Computed values

Σ7 (321) symmetric tilt boundary about [-111] in CsCl-type NiAl with manganese in place of aluminum, solute coverage of 1.09 nm⁻² / PBEsol + Landauer transport (remark: the same calculation in r2SCAN missed its lab check on pure metals' clean boundaries; what a magnetic solute adds depends strongly on the functional; may not be converged) / solute-induced increase in specific grain boundary resistance 0.043 fΩ m² / areal resistance 0.752 fΩ m² / 1 − T̄ (T̄ = mean electron transmission probability) 44.1 % / area-normalised Landauer conductance, G/A 0.5861 ×10¹⁵ S/m²
F dopant at a symmetric tilt grain boundary in bcc W (Σ17, boundary plane (530), rotation axis [001]), W-site substitution, solute areal density 3.42 nm⁻² / PBEsol with spin–orbit coupling + Landauer transport (remark: the same calculation in r2SCAN missed its lab check on pure metals' clean boundaries; the solute changed the boundary's structure; may not be converged) / solute-induced increase in specific grain boundary resistance -0.080 fΩ m² / areal resistance 1.54 fΩ m² / 1 − T̄ (T̄ = mean electron transmission probability) 54.7 % / area-normalised Landauer conductance, G/A 0.3546 ×10¹⁵ S/m²